First-principles data

Task: estimate the MS-B86bl result for Y incorporated on the Sc sublattice (YSc) in tetragonal Sc2Pd8Te [P4/mmm, No. 123] (site fraction 1/6) (remark: doubtful: it includes the strain energy of another functional's geometry).
Answer: energy of substitution 0.2 eV

Task: estimate the HSEsol result for hexagonal Zr3Mn3Ge2Si(10-10) surface [P-62m, No. 189] (t_film = 5.7 Å) (remark: doubtful).
Answer: electron work function 3.5 eV

Task: estimate the rSCAN result for hcp Hf(0001) surface [P63/mmc, No. 194] (t_film = 15.0 Å) (remark: doubtful: it includes the strain energy of another functional's geometry).
Answer: γ_surf 1.9 J m⁻²

Task: estimate the OFR2 result for Zn substituting for Sn in RuSn2 [I4/mcm] (1 in 16).
Answer: N(E) within ~0.4 eV of E_F 0.650 states/eV per atom

Q: What does TM give for Sb substituting for Si (next to 4 Mo, 3 Si and 3 Ti) in Ti4Mo2Si5 [C2/c] (1 in 20)?
A: The N(E) within ~0.4 eV of E_F is 0.513 states/eV per atom.

Task: estimate the r²SCAN+SOC result for Ti incorporated on the Nb sublattice (Ti_Nb) in tetragonal NbVGe2Sb2 [P4mm, No. 99] (site fraction 1/4).
Answer: N(E) within ~0.4 eV of E_F 0.313 states/eV per atom

Task: estimate the MACE-MPA-0 (machine-learned potential) result for monoclinic ordered Cd0.6Zn0.4Se0.2Te0.1S0.7 [Pm, No. 6].
Answer: heat of formation -0.6 eV atom⁻¹

Q: What does r²SCAN+D3(BJ) give for an ultrathin sheet of rhombohedral PtS2 [R-3m, No. 166] (2L)?
A: The IP is 6.2 eV.

Task: estimate the HSE06 hybrid DFT result for tetragonal ordered In0.5Ga0.5Cu [P4/mmm, No. 123].
Answer: theoretical band gap E_g 0.0 eV

Task: estimate the TM result for trigonal Al2BP2As(11-20) surface [P3m1, No. 156] (t_film = 3.7 Å) (remark: doubtful: it includes the strain energy of another functional's geometry).
Answer: γ_surf 0.7 J m⁻²

Q: What does HSE06 hybrid DFT give for triclinic Ba2CN2BrCl [P1, No. 1]?
A: The electron effective mass m* is 0.45 m₀.

Task: estimate the HSE06 hybrid DFT result for monoclinic MgSnFeF6(100) surface [C2, No. 5] (t_film = 7.9 Å).
Answer: net magnetization 0.4 μB/atom

Q: What does DSH give for Si substituting for Ge in thortveitite-type In2Ge2O7 [C2/m] (25% Si)?
A: The theoretical maximum gap around the Fermi energy is 5.593 eV and the theoretical gap between the highest occupied and lowest unoccupied levels is 5.593 eV.
When undoped In2Ge2O7 (C2/m) is measured, the band gap is 4.43 eV.

Q: What does SevenNet-l3i5 (machine-learned potential) give for Sn incorporated on the Si sublattice (SnSi) (5-fold site) in tetragonal SrPdSi3 [I4mm, No. 107] (site fraction 1/27)?
A: The energy of substitution is 0.2 eV.

Task: estimate the r2SCAN meta-GGA result for Ca incorporated on the Na sublattice (CaNa) in rhombohedral Cs2NaCoF6 [R-3m, No. 166] (site fraction 1/4).
Answer: total spin magnetic moment of the cell 15 μB

Q: What does r2SCAN meta-GGA give for cubic BaSrZnSeO6 [F-43m, No. 216] (remark: doubtful)?
A: The hole effective mass (harmonic mean over directions) is 1.234 m₀.